Simulation summary

Q: What does DFT (r2SCAN) give for Mg4Zn3O7 (R3m)?
A: The mh* (harmonic average over directions) is 1.256 m_e.

Q: What does LAK give for NaC (Immm) (remark: doubtful: it includes the strain energy of another functional's geometry)?
A: The E_form is 0.01 eV per atom.
In the lab, Na2C2 (I41/acd) shows a formation enthalpy of 17.18 kJ/mol (298 K).

Q: What does DFT (PBEsol) give for AuNi4Cu4In3 (P3m1) (at 3 GPa)?
A: The N(E) within ~0.4 eV of EF is 0.483 states/eV per atom.

Task: estimate the DFT-LDA result for HfSiO4 (Cmmm) (-2.4% biaxial strain in the (010) plane).
Answer: mh* (harmonic average over directions) 1.651 m_e

Task: estimate the DFT (PBEsol) result for CsNaO2 (C2/c).
Answer: E_form -1.05 eV per atom

Task: estimate the DFT (PBEsol) result for SrPdFeAs2 (F222).
Answer: longest center-to-vertex distance in the Sr coordination polyhedron 3.480 Å

Task: estimate the DFT (r2SCAN) result for CaAgS2 (P4/mmm).
Answer: calculated bandgap energy 0.00 eV

Task: estimate the WC result for Sr2BiNbO6 (C2/m) (on the lattice of Ba2BiNbO6).
Answer: calculated Eg^dir 2.219 eV

Q: What does vdW-DF3-opt1 give for Sn2H2Cl4 (P21/c) (+2% isotropic strain within the (001) plane)?
A: The calculated Eg^dir is 3.142 eV.

Task: estimate the r2SCAN+D3(BJ) result for C21H12OTe2 (P2/c) (remark: doubtful: the cells may differ in a second way, such as a distortion that only some of them made, so their differences needn't come from the stated change).
Answer: density 2.167 g cm⁻³, lattice parameter a 15.71 Å, cell length b 6.724 Å, unit-cell edge length c 7.823 Å and interaxial angle β in the conventional cell 96.59 °

Task: estimate the DFT (r2SCAN) result for Fe5Sn2Si (Cmmm) (uniaxially strained by -1.5% along [010]) (remark: not the ground state; doubtful: it relaxed to a cell whose proportions differ from the given one's by over 8%).
Answer: net spin moment 1.21 Bohr magnetons per atom

Task: estimate the hybrid DFT (HSE06) result for Cs4Mg2Cd2Sb3As (Fmm2) (at 1 GPa).
Answer: calculated Eg^dir 0.964 eV